Computed values

formula, space group, case, method, remark, result
MoVP, P-62m, -, r2SCAN, -, E_f -0.61 eV atom⁻¹
WNiO4, "P2/c, monoclinic", -3% equibiaxial strain in (100), SevenNet-l3i5 (machine-learned potential), not the ground state, ΔE vs. the undeformed cell 14.31 meV/atom; average in-plane stress (tensile positive) -6.898 GPa